First-principles data

Task: estimate the HSE result for monoclinic Ag1 Ba1 Cr1 Te3 [P2$_1$/m] (spins ferromagnetic).
Answer: harmonic mean of the directional hole effective masses 0.369 mₑ and maximum spin magnetic moment on a single atom 3.511 Bohr magnetons

Task: estimate the GGA-PBEsol result for scheelite-type CaMoO4 [I41/a] (-0.8% biaxial strain in the (100) plane) (remark: doubtful).
Answer: harmonic mean of the directional hole effective masses 2.058 mₑ

Q: What does r²SCAN+rVV10 give for rhombohedral Na1 O2 Yb1 [R$\bar{3}$m] (remark: doubtful)?
A: The harmonic mean of the directional hole effective masses is 0.971 mₑ.

Task: estimate the r²SCAN+D3(BJ) result for monoclinic Mg1 O3 Sn2 [C2/m] (-3% biaxial strain in the (001) plane, other dimensions held).
Answer: harmonic mean of the directional hole effective masses 0.798 mₑ, E$_{strained}$ − E$_{unstrained}$ 17.85 meV/atom and average in-plane stress (tensile positive) -5.894 GPa

Q: What does LMBJ give for montroydite (HgO)?
A: The harmonic mean of the directional hole effective masses is 1.542 mₑ.

Task: estimate the optB88-vdW result for CsRb2BiO4 [I-42m] (remark: doubtful).
Answer: harmonic mean of the directional hole effective masses 3.681 mₑ

Task: estimate the r²SCAN+D3(BJ) result for 1T-Lu2CCl2 [P-3m1].
Answer: harmonic mean of the directional hole effective masses 1.016 mₑ, G$_H$ 25.01 GPa, modulus of elasticity (Hill average) 63.63 GPa, single-crystal elastic constant C11 157.8 GPa and single-crystal elastic constant C12 34.02 GPa

Task: estimate the DFT-LDA result for BaIn2O4 [R-3m] (remark: doubtful).
Answer: harmonic mean of the directional hole effective masses 2.573 mₑ

Q: What does GGA-PBEsol give for AgHg2AlSe2S2 [P1] (remark: doubtful: the gap is so narrow that the bands may be inverted)?
A: The harmonic mean of the directional hole effective masses is 0.852 mₑ.

Q: What does rVV10 give for α-CF$_4$ (remark: doubtful)?
A: The harmonic mean of the directional hole effective masses is 8.092 mₑ.

Q: What does r²SCAN give for monoclinic Br7 Sr1 Ta1 [P2$_1$/m] (remark: doubtful: the cells may differ in a second way, such as a distortion that only some of them made, so their differences needn't come from the stated change)?
A: The harmonic mean of the directional hole effective masses is 5.721 mₑ.

Task: estimate the mBJ result for tetragonal Hg1 O4 W1 [I4$_1$/a] (remark: doubtful).
Answer: harmonic mean of the directional hole effective masses 2.801 mₑ